DFT results

compound & space group & system & theory & remark & result \\
\hline
hydroxylated (0001) surface of wurtzite ZnO with 5.6 bridging OH groups per nm² & - & surface O atom (bonded to H and Zn, and to Sn of the adsorbate; donating an H bond to O; 0.6 Å above the adsorbate-free surface's top heavy atom) beside the adsorbed product of the step O-SnCl3* + H2O → O-SnCl2(OH)* + HCl (earlier: SnCl4 binds at O-H and loses Cl as HCl), coverage = 0.92/nm2 & HSE06 ΔSCF on r2SCAN+rVV10 geometries & its lab check passed, but had no case like this; the slab has an unscreened polarization field; the slab's own field lowers the top's lines by roughly 0.2 eV against the substrate's; the product may have lower forms & O 1s binding energy (referenced to the vacuum level of the adsorbate-free surface, calibrated to one measured line) 534.39 eV; O 1s binding energy shift relative to the substrate peak 1.28 eV \\
the reaction HCOOH* → HCOO* + H* on Mo(321) precovered with 5.4 I per nm² & - & 1.11 nm² cell & harmonic transition-state theory on RPBE//rev-vdW-DF2 & the layer rearranges into a higher form than its reference, and a lower one may exist; the reactant is unbound in this method, so this means little & log10 k$_{f}$(200 °C) in s⁻¹ 13.0; log10 k$_{f}$(300 °C) in s⁻¹ 13.1; log10 k$_{f}$(400 °C) in s⁻¹ 13.1 \\
GaN (wurtzite), Lu content 33.3% of cation sites & - & (0001) film, biaxial strain ε = +2%, one Ga$_{32}$Lu$_{16}$N$_{48}$ quasirandom cell, no domain walls & GGA-PBEsol & not checked against measurements & piezoelectric tensor element e33 2.32 C m⁻²; piezoelectric tensor element e31 -0.51 C m⁻²; piezoelectric tensor element e15 -0.17 C m⁻²; piezoelectric stress constant e$_{31}$,f of a clamped thin film -1.88 C m⁻² \\
α-quartz SiO$_{2}$ & P3$_{2}$21 & $\mathrm{Ag_{Si}}$, net magnetization 1 μB (q = -2), 0 μB (q = -3), metastable geometry for q = -3 & DD-r2SCAN & an unsure charge correction; one vibration describes it poorly; such barriers missed their lab check, and real ones can be far lower & classical electron trapping barrier from configuration-coordinate potential energy curves, defect charge -2 before capture 0.40 eV; Marcus electron-capture barrier, q = -2 0.06 eV \\
reaction of Ta(CH$_{3}$)Cl$_{2}$F$_{2}$ with HF to form TaCl$_{2}$F$_{3}$ and CH$_{4}$ in the gas phase & - & - & PBE0-D3(BJ)//ωB97X-D3(BJ) & the same calculation in ωB97M-V missed its lab check on activation energies & enthalpy of the singlet transition state relative to the separated reactants at 298 K 7.8 kJ mol⁻¹ \\
amorphous oxide of In and Ga in the atomic ratio 1:5 & - & H atom (neighbours Ga at 1.71 Å (which has 4 O), Ga at 1.76 Å (4 O); nearest O at 2.31 and 2.44 Å) at interstitial H (charge -1; as H on metal; nearest metals Ga at 1.7 Å, Ga at 1.8 Å, Ga at 2.7 Å, Ga at 3.2 Å and Ga at 3.2 Å) & HSE06 on r2SCAN geometries & such values missed their lab check, which had only other elements; a learned potential made the glass; usually not the lowest form at this charge & ²H quadrupolar coupling constant (C_Q) -0.044 MHz; electric field gradient asymmetry parameter 0.80 \\
amorphous oxide of In and Zn in the atomic ratio 2:1 & - & O atom (neighbours Zn at 2.08 Å (which has 5 O), In at 2.11 Å (6 O), In at 2.11 Å (5 O), In at 2.50 Å (6 O)), no defects, quench #5 & HSE06 ΔSCF on r2SCAN geometries & not checked against measurements; a learned potential made the glass & O 1s binding energy relative to the average for oxygen in the defect-free film -0.04 eV \\
gas-phase protolysis Pt(CH3O)(MeCp)(CH3)2 + CH3OH → Pt(CH3O)2(MeCp)(CH3) + CH4 & - & - & r2SCAN-D4//ωB97X-D3(BJ) & the same calculation in ωB97M-V missed its lab check on transition metals' reaction enthalpies & ΔH$_{r}$(T = 298 K) 10.1 kJ mol⁻¹ \\